[RPBE//rev-vdW-DF2] the reaction Mo(CH2CHCHCH2)* → Mo(CH2CHCCH2)* + H* on Mo(110): activation barrier from the adsorbed reactant = 0.88 eV
[PBEsol ΔSCF on r2SCAN+rVV10 geometries] bare amorphous InGaZnO4, surface Ga atom (bonded to 3 O, and to Co of the adsorbate; 1.9 Å below the adsorbate-free surface's top heavy atom) beside intact adsorbed CoCp(CO)2, coverage 0.86 per nm² (remark: its lab check passed, but had no case like this; one small patch, and a learned potential made the glass; a bond of the surface opens): core-level Ga 2p3/2 binding-energy shift (relative to the substrate's own line) = -0.37 eV